Calculated properties

r2SCAN predicts that the TlBi(211) surface (No. 221) (remark: perhaps lowered by a distortion) has a surface energy γ of 0.10 J/m2.